DFT results

Calculations on NiAgCu2In2 [P-6m2] with DFT-PBE yield an E_form of 0.10 eV atom⁻¹.
In experiments on NiTe (hexagonal, P63/mmc), the formation enthalpy is -35.6 kJ/mol (298 K). With MACE-MPA-0 (machine-learned potential), we obtain for NiTe [R-3m] (remark: doubtful: it includes the strain energy of another functional's geometry) an E_form of -0.16 eV atom⁻¹.